Al2BaSi2 in Pnma, r2SCAN-relaxed structure, b < a < c; HSE06 (remark: its Fermi surface is small, so slight doping could change this greatly); ballistic conductance per area (across the (111) plane) 0.0320 ×10¹⁵ S/m²